Simulation summary

α-cristobalite SiO2(101) with 4.9 Q3 silanols (single Si-OH) per nm², reaction O-Mo(NtBu)2(NMe2)* + NH3 → O-Mo(NtBu)2(NH2)* + HNMe2 (co-reactant's ligand exchange; following O-H* + Mo(NtBu)2(NMe2)2 → O-Mo(NtBu)2(NMe2)* + HNMe2; the grafted Mo is bonded to one O of the surface), cell cross-section 1.63 nm² parallel to the surface by rev-vdW-DF2//r2SCAN+rVV10 (remark: not checked against measurements) → ΔE_ads before reaction (negative if bound) -0.65 eV, E(separated products) − E(separated reactants) 0.38 eV, energy of reaction from isolated reactants to isolated products, at the best site identified 0.32 eV, product-complex energy relative to the separated reactants (products adsorbed, not yet desorbed) -0.16 eV, E_des of the gaseous product 0.54 eV
clean Si(001)-(2×1) surface, εxx = εyy = −3.0%, reaction Ge2H6(g) → GeH3* + GeH3* (dissociative adsorption; the two halves go to facing atoms of two dimer rows) at whichever two nearby dimer atoms give the lowest path (bare Si and bare Si), cell cross-section 2.22 nm² parallel to the surface by rev-vdW-DF2//r2SCAN+rVV10 (remark: not checked against measurements) → ΔE_ads before reaction (negative if bound) -0.67 eV, reaction energy at the most stable site found, from separated reactants to product -2.29 eV